A (101) film of ZrRh5Al4 (about 9 Å thick (on the ordered crystal's own axes)) was studied in optPBE-vdW, where its density of states within about 0.2 eV of the Fermi level equals 0.429 states/eV per atom. Within HSE12s, Bi substituting for Ir in CaIrO3 (Cmcm) (1 in 6) is found to have a density of states within about 0.4 eV of the Fermi level of 0.224 states/eV per atom. A slab model of the (101) surface of RuIrCu (about 10 Å thick, with Ag for the outermost Cu) was studied in HISS, where its work function equals 4.53 eV. Within optPBE-vdW, monoclinic Y₃ScTe₈ (C2) (remark: doubtful: it includes the strain energy of another functional's geometry) is found to have an energy of mixing from ScTe2 and YTe2 in the Immm structure of 7.266 meV/atom. A neutral Zr vacancy (4-fold site) in tetragonal Zr₃PbO₈ (I4̄2m) (24-atom cell) was studied in LDA, where its computed gap between filled and empty levels equals 0.118 eV. The (100) facet of orthorhombic sodium copper trifluoride (NaCuF₃) (Pnma) (8.3 Å film) was studied in LDA, where its largest spin moment on one atom equals 0.000 μB. The (11-20) surface of Ta4SnC2P (P-6m2) (4.9 Å film) was studied in HSE06, where its density of states within about 0.2 eV of the Fermi level equals 0.384 states/eV per atom. Within PET-MAD-S 1.6+D3(BJ) (machine-learned potential), FrICl2 (R-3m) is found to have a bulk modulus of 23 GPa. orthorhombic Lu₃NiGa₂In₂Ge (Amm2) was studied in PET-OMat-S (machine-learned potential), where its bulk modulus equals 78 GPa. Within r2SCAN, a neutral Si-on-Al antisite defect (8-fold site) in cubic Fe₂AlSi (Pm3̄m) (32-atom cell, from the pure elements) is found to have a defect formation energy of -0.46 eV. Within PBEsol, Pt incorporated on the Ni sublattice (site 3 of 5) in orthorhombic Ni₇Cu₅ (Pmm2) (1 in 21) is found to have a density of states within about 0.4 eV of the Fermi level of 1.227 states/eV per atom, a spin polarisation near the Fermi level of -33.52 %, a net spin moment of the cell of 7.068 μB and a largest spin moment on one atom of 0.445 μB. Within PBEsol, the (112̄0) facet of trigonal Ta₂Nb₂CN (P3m1) (4.7 Å film) is found to have a surface energy of 3.21 J/m2. Within r2SCAN, Si incorporated on the Ga sublattice in orthorhombic Sr₂Au₃Ga (Pmm2) (1 in 4) is found to have a density of states within about 0.4 eV of the Fermi level of 0.476 states/eV per atom. Within PBEsol, a neutral Se vacancy (site 2 of 2) in rhombohedral Cr₄SnSe₈ (R3̄m) (26-atom cell, from the pure elements) (remark: doubtful: the cells may differ in a second way, such as a distortion that only some of them made, so their differences needn't come from the stated change) is found to have a defect formation energy of 1.66 eV. Within PBEsol, Cr incorporated on the Mg sublattice in B1 magnesium oxide (1 in 27) is found to have a substitution energy of 3.72 eV. Within PBEsol, orthorhombic ZrNbFe₂As₂ (Pmn2₁) is found to have a volume of 14.2 Å³/atom.